| crystal | space group | system | functional | remark | atomic p spin population ρp (PAW sphere) [electrons] |
|---|---|---|---|---|---|
| monoclinic gallium sesquioxide | - | Li-Al pair (Li_Ga–Al_Ga), charge +1, spin 3/2, on the Ga site with 4 O at a mean 1.84 Å and the Ga site with 6 O at a mean 2.00 Å, about C1 symmetry, nucleus: O with 3 Ga at 1.85 to 2.01 Å, 4.93 Å from the atom with the most spin | hybrid DFT (HSE06) | the ground state is unsure | 0.125 |
| ordered Hf0.5Zr0.5O2 | Pc | Y-Al pair (Y_Zr–Al_Zr), polar orthorhombic phase, Hf and Zr in alternate (001) planes, charge -1, spin 1/2, about C1 symmetry, nucleus: O with 1 Al at 1.91 Å, 1 Hf at 2.30 Å and 1 Y at 2.58 Å, with the most spin | hybrid DFT (HSE06) | this charge is never the stable one | 0.606 |
| corundum (aluminum(III) oxide) | - | Y-Ga pair (Y_Al–Ga_Al), charge -1, spin 1/2, about C1 symmetry, nucleus: O with 3 Al at 1.82 to 2.01 Å, 2.27 Å from the atom with the most spin | hybrid DFT (HSE06) | this charge is never the stable one | 0.039 |
| monoclinic hafnium(IV) oxide | - | Ta-C pair (Ta_Hf–C_O), charge +2, spin 1/2, on the O site with 3 Hf at a mean 2.08 Å, about C1 symmetry, nucleus: O with 1 Ta at 2.01 Å and 2 Hf at 2.11 to 2.20 Å, 2.6 Å from the atom with the most spin | hybrid DFT (HSE06) | - | 0.041 |
| MgO | Fm-3m | Au on Mg's site, charge +1, spin 1, about Oh symmetry, nucleus: O with 5 Mg at 2.09 to 2.14 Å and 1 Au at 2.17 Å, 2.17 Å from the atom with the most spin, mean of 6 alike | hybrid DFT (HSE06) | - | 0.149 |
| zinc monoxide (ZnO) | - | S-Li pair (S_O–Li_Zn), charge 0, spin 1/2, about Cs symmetry, nucleus: O with 4 Zn at 1.95 to 1.99 Å, 3.34 Å from the atom with the most spin, mean of 2 alike | hybrid DFT (HSE06) | this charge is never the stable one | 0.034 |
| ZrSiO4 | I41/amd | N on O's site next to a vacancy of O, charge +2, spin 1/2, about Cs symmetry, nucleus: N with 1 Si at 1.77 Å and 2 Zr at 2.23 to 2.28 Å, part of the defect and with the most spin | hybrid DFT (HSE06) | - | 0.549 |
| hafnon (hafnium(IV) silicate) | - | vacancy-Y pair (Va_O–Y_Hf), charge 0, spin 1/2, about Cs symmetry, nucleus: O with 1 Si at 1.62 Å, 1 Hf at 2.11 Å and 1 Y at 2.33 Å, 3.5 Å from the atom with the most spin, mean of 2 alike | hybrid DFT (HSE06) | this charge is never the stable one | 0.008 |